compound & symmetry & system & theory & theoretical width of the largest electronic gap close to E_F [eV] & theoretical electronic gap between occupied and empty levels [eV] & net spin magnetisation per cell [μB] & largest single-site spin moment (m_max) [μB] & lab value \\
\hline
AlPO₄ & #63 & Ge on the P site, 1 in 8 & HSE & 5.625 & 0.410 & 1 & 0.362 & undoped AlPO4 (phase not stated): optical gap 8.1 eV \\
SO₃ & #14 & B on the S site, 1 in 8 & HSE & 4.052 & 2.337 & 3 & 1.097 & - \\